Computed values

| crystal | symmetry | system | method | remark | result |
|---|---|---|---|---|---|
| tetragonal Sc2PtPd | P4/mmm | - | r2SCAN | - | density of states N(E) averaged over approximately EF ± 0.4 eV 0.602 states/eV per atom |
| monoclinic Ga12Al6O2N13As3 | Cm | two solute atoms near each other | LDA | doubtful: it includes the strain energy of another functional's geometry | pairwise interaction energy ΔE_int (positive = repulsive) -0.997 eV |